Q: What does RPBE on r²SCAN+rVV10 geometries give for single Ti atom on free-standing monolayer 1H-MoTe<sub>2</sub> with a single Mo vacancy (remark: the same calculation in r2SCAN+rVV10 missed its lab check)?
A: The −ΔE<sub>ads</sub> at the most stable site, relative to the free atom is 8.94 eV and the energy at the most stable site relative to an adatom on the pristine sheet is -7.50 eV.